Simulation summary

K2Y2TeS6 [C2/m, monoclinic] by r2SCAN+rVV10 → distance to the next valence band 0.49 eV
ordered MnAs0.5P0.5 [Pmma, orthorhombic] by DFT (r2SCAN) → site moments (As) -0.15 μB, site moments (P) -0.17 μB